Compound; System; Theory; Remark; Al 2p core-level shift relative to the same atom in the defect-free structure [eV]; Initial-state part of the defect-induced Al 2p BE shift (same atom, with vs. without the defect) [eV]; Final-state contribution to the Al 2p core-level shift relative to the same atom without the defect [eV]
Si3N4 on polar Al0.25Ga0.75N surfaces; "Al atom (bonded to 4 N at 1.80 to 1.95 Å; 3.7 Å from the defect's centre; 1.4 Å into the Al0.25Ga0.75N from the interface at the N face (000-1) of Al0.25Ga0.75N) at interstitial H (charge -1; 4.6 Å into the Al0.25Ga0.75N from the interface at the N face (000-1) of Al0.25Ga0.75N) in a stack"; PBEsol ΔSCF on HSE06 geometries; "atoms' shifts narrowly missed their lab check; one small model of the interface; the frozen core made Al's shifts 12% off in test molecules"; -0.53; -0.52; -0.01